| crystal | case | functional | length of the newly formed Si-Ge bond in the product [Å] | length of the newly formed Cl-Si bond in the product [Å] |
|---|---|---|---|---|
| otherwise H-covered Si(001)-2×1 | reaction SiH2Cl2(g) → SiH2Cl* + Cl* (dissociative adsorption; SiH2Cl goes to the Ge atom and Cl to the Si atom) at the two atoms of one dimer (bare Si and bare Ge), 2.36 nm² cell | r2SCAN+rVV10 | 2.38 | 2.08 |